DFT results

GGA-PBE predicts that EuBrCl (Pnma) has a ΔE_f of -2.24 eV per atom.